{"compound": "orthorhombic N4 Ta2 Y1(131) surface", "space_group": "Cmcm", "method": "r2SCAN", "E_surf [J/m^2]": 1.66}
{"compound": "tetragonal Al1 C2 P1(112) surface", "space_group": "I-42d", "method": "r2SCAN", "E_surf [J/m^2]": 2.85}
{"compound": "MoTc2Si", "space_group": "P4/mmm", "system": "(100) surface", "method": "PBEsol", "E_surf [J/m^2]": 2.53}
{"compound": "purple plague (AuAl2)", "system": "(331) slab", "method": "r2SCAN", "E_surf [J/m^2]": 1.31}